A N atom occupying a B lattice site (NB) in tetragonal Mg<sub>2</sub>TiIr<sub>5</sub>B<sub>2</sub> in No. 127 (substitution level 1/8) was studied in DFT-r2SCAN, where its near-Fermi-level density of states (DOS, window half-width ≈ 0.4 eV) equals 0.196 states/eV per atom. Within HSEsol, the neutral Pt vacancy (VPt) (site 1 of 3) in trigonal TaPt<sub>3</sub>S<sub>4</sub>Se<sub>4</sub> in No. 156 (supercell size: 36 atoms) is found to have a near-Fermi-level density of states (DOS, window half-width ≈ 0.4 eV) of 0.319 states/eV per atom. Within DFT (LDA), the neutral Mo vacancy (VMo) in hexagonal ordered W<sub>0.75</sub>Mo<sub>0.25</sub>C in No. 187 (supercell size: 32 atoms) is found to have a near-Fermi-level density of states (DOS, window half-width ≈ 0.4 eV) of 0.240 states/eV per atom. W substituting for Cu in L12 AuCu3 in Pm-3m (1 in 24) was studied in r2SCAN+SOC, where its near-Fermi-level density of states (DOS, window half-width ≈ 0.4 eV) equals 0.384 states/eV per atom. The neutral Ru vacancy (VRu) in trigonal RuNiCuAl<sub>3</sub> in No. 156 (supercell size: 36 atoms) was studied in DFT-PBEsol, where its near-Fermi-level density of states (DOS, window half-width ≈ 0.4 eV) equals 0.413 states/eV per atom. Within OFR2, Ga substituting for Fe (site 1 of 2) in Fe3O4 in Amm2 (1 in 18) is found to have a near-Fermi-level density of states (DOS, window half-width ≈ 0.4 eV) of 0.360 states/eV per atom, a spin polarization P close to the Fermi level of -16.51 %, a net μ<sub>spin</sub> per cell of 5.006 Bohr magnetons and a largest on-site spin moment of 3.754 Bohr magnetons. An Ag atom occupying an Au lattice site (AgAu) (next to 1 Au, 4 Bi, 4 Cu and 1 Sn) in tetragonal Au<sub>2</sub>Cu<sub>2</sub>SnBi in No. 107 (substitution level 1/10) was studied in DFT-HSE06, where its near-Fermi-level density of states (DOS, window half-width ≈ 0.4 eV) equals 0.295 states/eV per atom. tetragonal CaLa<sub>4</sub>Te<sub>5</sub> in No. 87 was studied in DFT-HSE06, where its near-Fermi-level density of states (DOS, window half-width ≈ 0.4 eV) equals 0.462 states/eV per atom. Mo substituting for Sc in rock-salt ScSe in Fm-3m (1 in 16) was studied in DFT-r2SCAN, where its near-Fermi-level density of states (DOS, window half-width ≈ 0.4 eV) equals 0.600 states/eV per atom. Within DFT-HSE06, tetragonal BaCaZn in No. 129 is found to have a near-Fermi-level density of states (DOS, window half-width ≈ 0.4 eV) of 0.811 states/eV per atom. monoclinic vanadyl molybdate in No. 8 was studied in DFT-r2SCAN, where its near-Fermi-level density of states (DOS, window half-width ≈ 0.4 eV) equals 0.215 states/eV per atom. tetragonal MnCoZn<sub>2</sub> in No. 99 was studied in DFT-PBEsol (remark: doubtful: it relaxed to a cell whose proportions differ from the given one's by over 8%), where its near-Fermi-level density of states (DOS, window half-width ≈ 0.4 eV) equals 0.575 states/eV per atom and its largest on-site spin moment equals 1.950 Bohr magnetons. Within DFT-PBEsol, tetragonal ScZn<sub>2</sub>Ge in No. 123 is found to have a near-Fermi-level density of states (DOS, window half-width ≈ 0.4 eV) of 0.302 states/eV per atom. Li3Si in Immm was studied in DFT (LDA), where its near-Fermi-level density of states (DOS, window half-width ≈ 0.4 eV) equals 0.319 states/eV per atom. Within DFT-r2SCAN, a Te atom occupying a P lattice site (TeP) (9-fold site) in orthorhombic Pd<sub>2</sub>P in No. 36 (x_Te = 25%) is found to have a near-Fermi-level density of states (DOS, window half-width ≈ 0.4 eV) of 0.358 states/eV per atom. Within MS-PBEl, neutral H at an interstitial site (H<sub>i</sub>) in hexagonal ScNi<sub>6</sub>P<sub>4</sub> in No. 187 (supercell size: 33 atoms) is found to have a near-Fermi-level density of states (DOS, window half-width ≈ 0.4 eV) of 0.455 states/eV per atom. A neutral Ti vacancy (next to 4 C and 2 N) in Ti5CN4 in I4/mmm (50-atom cell) was studied in DFT-HSE06, where its near-Fermi-level density of states (DOS, window half-width ≈ 0.4 eV) equals 0.270 states/eV per atom. Within DFT (LDA), tetragonal LaAg<sub>8</sub>Zn<sub>4</sub> in No. 139 is found to have a near-Fermi-level density of states (DOS, window half-width ≈ 0.4 eV) of 0.421 states/eV per atom. Within DFT-r2SCAN, a Lu atom occupying an Y lattice site (LuY) in tetragonal YCuP in No. 109 (substitution level 1/10) is found to have a near-Fermi-level density of states (DOS, window half-width ≈ 0.4 eV) of 0.371 states/eV per atom. Au substituting for Cu in Ag3Cu in P4/nmm (25% Au) was studied in OFR2, where its near-Fermi-level density of states (DOS, window half-width ≈ 0.4 eV) equals 0.279 states/eV per atom. Within DFT (LDA), trigonal ordered PtSSe<sub>0.8</sub>Te<sub>0.2</sub> in No. 156 is found to have a near-Fermi-level density of states (DOS, window half-width ≈ 0.4 eV) of 0.266 states/eV per atom. Pt substituting for Ag (site 3 of 4) in Ag9ZnAl2 in P4/mmm (1 in 18) was studied in DFT-HSE06, where its near-Fermi-level density of states (DOS, window half-width ≈ 0.4 eV) equals 0.260 states/eV per atom. triclinic Ga<sub>2</sub>Al<sub>2</sub>N<sub>3</sub>As in No. 1 was studied in DFT-r2SCAN, where its near-Fermi-level density of states (DOS, window half-width ≈ 0.4 eV) equals 0.040 states/eV per atom. Within DFT-HSE06, hexagonal Nb<sub>2</sub>CoAl<sub>3</sub> in No. 194 is found to have a near-Fermi-level density of states (DOS, window half-width ≈ 0.4 eV) of 0.514 states/eV per atom.